Computed values

According to HSE06 on r2SCAN+rVV10 geometries, antipolar orthorhombic Pbca ZrO2 with a barium cation fraction of 3.12% and a compensating oxygen-vacancy concentration of 1.56% of O sites (lattice-matched to the polar phase's (111) plane under +2% biaxial strain, own minimum-energy orientation, cation disorder from a single Zr31BaO63 SQS) (remark: not checked against measurements) has a highest filled level relative to the polar Pca21 film's (aligned at the anions) of -0.04 eV and a lowest empty level relative to the polar Pca21 film's (aligned at the anions) of -0.10 eV.